β-Si3N4, at 1.5 GPa by DFT-PBE => enthalpy difference with respect to the P31c structure -0.620 meV per atom